| Formula | Symmetry | Case | Method | Remark | Result | experimental value |
|---|---|---|---|---|---|---|
| In2Al2NP3 | Amm2 | -1.5% biaxial strain in the (001) plane | r2SCAN | without LO-TO splitting | highest zone-center phonon 594 cm⁻¹ | - |
| BaLaAgS3 | Cmcm | ε_[001] = +3%, uniaxial | PBEsol | - | lowest optical phonon at the zone centre (negative if imaginary) 48.93 cm⁻¹ | - |
| Cd2Mg2SeTe3 | P3m1 | +3% shear deformation between [1-100] and [11-20] | r2SCAN | - | energy relative to the unstrained cell 1.264 meV/atom; shear stress 0.414 GPa | - |
| HfRhNiCu | Pmmm | - | PET-OMat-S (machine-learned potential) | without LO-TO splitting | highest zone-center phonon 230 cm⁻¹ | - |
| TiPd2 | I4/mmm | ε_[100] = +2%, uniaxial | HSE06 | - | density of states within about 0.2 eV of the Fermi level 0.380 states/eV per atom; mean Fermi velocity 4.588 10⁵ m/s; uniaxial stress, positive in tension -1.973 GPa | - |
| AlGa | P-6m2 | - | TPSS | - | calculated band gap 0.00 eV | - |
| Na3LiSr2Se4 | Cm | - | r2SCAN | - | hole mass (harmonic mean over directions) 0.732 m_e; highest zone-centre vibration of the computed cell 297.0 cm⁻¹; energy of mixing from Li2SrSe2 and Na2SrSe2 in the P-3m1 structure 14.65 meV/atom | - |
| Sc4TiVNi6 | C2/m | - | PBEsol | - | formation energy -0.39 eV per atom | - |
| TiTaZn2 | P4/mmm | - | PBEsol | - | density of states within about 0.2 eV of the Fermi level 0.795 states/eV per atom; mean Fermi velocity 3.452 10⁵ m/s; spin polarisation near the Fermi level -3.70 %; shear modulus (Hill average) 70.57 GPa; Young's modulus (Hill average) 182.5 GPa; elastic constant C11 220.7 GPa | - |
| AlSe | R-3m | - | LDA | - | volume 23.9 Å³ per atom | - |
| TaAu | Cmme | pressurized to 10 GPa | MACE-MPA-0 (machine-learned potential) | doubtful: it relaxed to a cell whose proportions differ from the given one's by over 8% | lowest optical phonon at the zone centre (negative if imaginary) 47.17 cm⁻¹ | - |
| Al4N3P | P3m1 | pressurized to 9 GPa | r2SCAN | without LO-TO splitting | highest zone-center phonon 819 cm⁻¹ | - |
| CdMn2NAs | Cmcm | - | SevenNet-l3i5 (machine-learned potential) | doubtful: it relaxed to a cell whose proportions differ from the given one's by over 8% | formation energy 0.01 eV per atom | - |
| VP | Cmcm | - | r2SCAN | - | density 5.383 g/cm³; mean distance to the nearest neighbour 2.319 Å; lattice constant a 3.013 Å; lattice constant b 8.289 Å; lattice constant c 4.048 Å; mean distance from the V site to its 7 nearest neighbours 2.460 Å | VP (P63/mmc): density = 5 g/cm³ (X-ray) |
| Rb2Cd2H4ClF | I4/mmm | - | PET-MAD-S 1.6 (machine-learned potential) | - | lowest optical phonon at the zone centre (negative if imaginary) -899.0 cm⁻¹ | - |
| Ni2CuSn | I4/mmm | - | HSE06 | - | calculated band gap 0.00 eV | - |
| Tl2AgIrCl6 | P-3m1 | on the lattice of Cs2AgIrCl6 | M06-HF | - | calculated smallest direct gap 9.420 eV | - |
| Cu2AlBSe4 | I-4 | - | mBEEF | - | formation energy -0.41 eV per atom | - |
| CsInO2 | R3m | - | PBEsol | - | elastic Debye temperature 297.4 K | - |
| TiIrCoAl | F-43m | - | r2SCAN | - | lattice constant a 5.992 Å; density 10.07 g/cm³; mean distance to the nearest neighbour 2.595 Å; shortest distance from Ti to its first shell of neighbours 2.595 Å; longest distance from Ti to its first shell of neighbours 2.595 Å | - |
| Rb2KBr3 | P-3m1 | - | r2SCAN | - | volume 39.7 Å³ per atom | - |
| B2NP | P-4m2 | - | PBEsol | - | formation energy -0.38 eV per atom | - |
| SnGe8Pb3 | Pmm2 | - | HSEsol | - | density of states within about 0.4 eV of the Fermi level 0.116 states/eV per atom | - |
| In2PAs | Pmc21 | - | HSE06 | - | calculated band gap 0.90 eV | - |
| HfZrMoAu | P4mm | - | PBEsol | - | elastic constant C13 123.6 GPa; elastic constant C33 199.0 GPa; elastic constant C44 46.96 GPa; Drude plasma energy (mean over directions) 4.795 eV; Drude plasma energy (in the basal plane) 4.748 eV; Drude plasma energy (along c) 4.887 eV | - |
| Al4PAs3 | Pmm2 | - | LDA | - | calculated band gap 1.17 eV | - |
| Pb6SiO8 | F-43m | - | PBEsol | - | bulk modulus 36 GPa | - |
| MgCd2HgSeTe3 | Cm | - | r2SCAN+D4 | - | volume 32.9 Å³ per atom | - |
| Ir3CuAl4 | P4/mmm | - | PET-OMAD-S (machine-learned potential) | - | elastic constant C44 118.4 GPa; Poisson's ratio (Hill average) 0.316; longitudinal speed of sound in a polycrystal 5.157 km/s; transverse speed of sound in a polycrystal 2.674 km/s; elastic Debye temperature 376.2 K | - |
| MgBi4O8 | P-1 | - | PBEsol | - | formation energy -1.34 eV per atom | - |
| MgLu3N | Pm-3m | - | PBEsol | without LO-TO splitting | highest zone-center phonon 362 cm⁻¹ | - |
| AlZr2Sn | I4/mmm | - | r2SCAN-L | - | volume 20.6 Å³ per atom | - |